DFT results

DFT-r2SCAN gives TiHfSi2O8 (space group Cmmm) (2/2 superlattice) a mean electron mass of 0.95 electron masses.

HSE06@PBE gives SnCsClIBr (space group P4/mmm) (2/2 superlattice) a calculated band gap of 0.75 eV.

DFT-PBEsol gives Sn2GeSiO8 (space group I-4) a volume of 10.1 Å³ per atom.

PW91 predicts that ordered Al0.5Ga0.5N (space group Pca21) (2/2 superlattice) has a calculated band gap of 2.85 eV.

EAM (force field) predicts that ZrTi (space group P-3m1) (2 + 2 superlattice) has a volume of 20.6 Å³ per atom.

DFT-r2SCAN predicts that a freestanding sheet of niobium sulfide NbS2 (double layer, interlayer rotation 180°, S at the Nb top site) has a density of states within about 0.2 eV of the Fermi level of 0.625 states/eV per atom.

PBEsol+D3(BJ) predicts that a freestanding sheet of indium sulfide InS has an ionization potential of 6.30 eV.

PBE+D3(BJ) predicts that a freestanding sheet of MoSSe (parallel-stacked bilayer with Se in the hollow position) (remark: doubtful) has an electron affinity of 4.84 eV.

DFT (LDA) gives MoWSeSTe2 (space group P3m1) (2/2 superlattice) (remark: doubtful: the gap is so narrow that the bands may be inverted) a mean electron mass of 0.96 electron masses.

PET-OMat-S (machine-learned potential) predicts that SnZrSe2S2 (space group Cmmm) (1/1 superlattice) has a highest zone-centre vibration of the computed cell of 331.3 cm⁻¹.

DFT-PBEsol gives Pb2Sn2S2SeTe (space group Pm) (2/2 superlattice) an energy of formation of -0.40 eV per atom.

SCAN gives the lithium vanadium sulfide Li2VS2 (space group Fmm2) a net moment of 0.40 μB per atom.

MACE-MPA-0+D3(BJ) (machine-learned potential) gives the sodium lithium telluride NaLiTe (space group P4/nmm) an energy of formation of -1.04 eV per atom.

DFT-PBEsol predicts that the platinum nickel palladium silicide Pt2NiPdSi2 (space group P-4m2) (2/2 superlattice) has a density of states within about 0.4 eV of the Fermi level of 0.424 states/eV per atom.

SCAN gives Zn4Se2TeS (space group Pm) (1/1 superlattice) a mean electron mass of 0.15 electron masses.

DFT-PBEsol gives Cd4TeSSe2 (space group P3m1) (1/1 superlattice) an energy of formation of -0.51 eV per atom.